r²SCAN predicts that ZrLiS2 (space group R3m, No. 160) (remark: doubtful: it includes the strain energy of another functional's geometry) has a ΔEf of -1.7 eV/atom.
PET-OMat-S (machine-learned potential) gives Ir6LaLuB4 (space group P6/mmm, No. 191) a ΔEf of -0.7 eV/atom.
In the lab, V2O5 (Pmmn) shows a formation enthalpy of -2.31 eV/atom (298 K). r2SCAN+D3(BJ)-ATM predicts that V2O5 (vanadium pentoxide) (space group P-1, No. 2) has a ΔEf of -2.4 eV/atom.
r²SCAN gives ScAlGaN3 (space group C2/c) a ΔEf of -1.2 eV/atom.
PBE predicts that Nb5Al2C3 (space group R-3m) has a ΔEf of -0.6 eV/atom.
PBEsol gives Ga8P5Bi2Sb (space group R3m) a ΔEf of -0.1 eV/atom.
LAK predicts that AlScN2 (space group P3m1, No. 156) has a ΔEf of -1.6 eV/atom.
PBEsol gives Ag5MnV (space group Cm, No. 8) (remark: not the ground state) a ΔEf of 0.3 eV/atom.